| Crystal | Space group | Case | Method | Remark | Result |
|---|---|---|---|---|---|
| tetragonal Hf2CrSi2 | P4/mbm | (100) facet, 6.4 Å slab | DFT-r2SCAN | doubtful: it includes the strain energy of another functional's geometry | surface energy per unit area 2.24 J/m² |
| Pt3PdS8 | R-3m | sheet, 2 layers | HSE06+D3 | - | mean NN distance 2.368 Å; geometric thickness (center to center of the outermost atoms) 8.042 Å; average spacing between adjacent layers 5.579 Å |